Calculated properties

Cr<sub>2</sub>Te<sub>3</sub>Se (P2<sub>1</sub>) by PBEsol+DMFT → maximum dynamically screened moment of a d shell in the paramagnetic state 3.701 μB, largest instantaneous d-electron local moment 3.881 μB
lanthanum nickel phosphide (LaNi<sub>2</sub>P<sub>2</sub>) (I4/mmm), +2% biaxial strain in the (001) plane by v2-sregTM → N(E) within ~0.2 eV of E<sub>F</sub> 0.401 states/eV per atom
Hf2Ta2C3N (Pmmm) by PBEsol → θ<sub>D</sub> from the mean sound velocity 559.7 K
AlP (P42/mnm) by SG4 → calculated electronic band gap 1.6 eV [expt.: AlP (F-43m): band gap = 2.45 eV (300 K, indirect)]
rubidium lithium gallium sulfide (RbLiGa<sub>2</sub>S<sub>4</sub>) (I-4), +3% biaxial strain in the (100) plane by HSE06 (remark: doubtful: two programs disagree under PBEsol) → minimum first-shell coordination distance d<sub>min</sub> of Ga 2.285 angstrom
MgHfSiO5 (Cc) by MACE-MPA-0 (machine-learned potential) → G<sub>VRH</sub> 64.35 GPa, E<sub>VRH</sub> 161.4 GPa, Poisson's ratio ν<sub>H</sub> in the Hill approximation 0.254, polycrystalline longitudinal sound velocity 6.162 km s⁻¹, S-wave velocity of the polycrystalline material 3.538 km s⁻¹, θ<sub>D</sub> from the mean sound velocity 503.4 K
Ag<sub>2</sub>MgSnS<sub>3</sub>Se (Cm) by PET-OMAD-S+D3(BJ) (machine-learned potential) → wavenumber of the lowest-lying optical phonon at the Brillouin zone centre (negative if imaginary) 32.13 1/cm
V<sub>2</sub>SiO<sub>5</sub> (I4<sub>1</sub>/amd), -4.5% uniaxial strain along [001], other dimensions held by r2SCAN (remark: doubtful: two programs disagree under PBEsol) → total energy per atom referenced to zero strain 18.86 meV/atom
rubidium actinium telluride (RbAcTe<sub>2</sub>) (P6<sub>3</sub>/mmc) by PBEsol → wavenumber of the lowest-lying optical phonon at the Brillouin zone centre (negative if imaginary) 23.00 1/cm, one-third of the trace of the high-frequency dielectric tensor 5.859, direction-averaged n(0) 2.421, birefringence Δn (n<sub>e</sub> − n<sub>o</sub>) -0.297
rubidium gallium fluoride (RbGaF<sub>4</sub>) (P4/mmm) by PBEsol → calculated minimum direct band gap 5.391 eV
NbRu<sub>5</sub>Al<sub>4</sub> intermetallic (P4/mmm) by PBEsol → K<sub>0</sub> 224 GPa
Zr<sub>3</sub>SSe<sub>5</sub> (P3m1), at 1 GPa by GW (G₀W₀@HSE06) → calculated minimum direct band gap 1.898 eV
Cs<sub>6</sub>Br<sub>5</sub>Cl (P-62m) by PBEsol → S-wave velocity of the polycrystalline material 1.190 km s⁻¹, θ<sub>D</sub> from the mean sound velocity 111.1 K
TiO (P-62m) by GFN1-xTB (tight binding) (remark: without LO-TO splitting) → ω<sub>max</sub>(Γ) 480 1/cm
hafnium tin sulfide (HfSn<sub>2</sub>S<sub>6</sub>) (R-3) by rVV10 → C13 14.46 GPa, C33 33.31 GPa, C44 8.88 GPa, Poisson's ratio ν<sub>H</sub> in the Hill approximation 0.272
CoPt8 (I4/mmm), at 5 GPa by mBEEF → net magnetic moment μ 0.4 μB/atom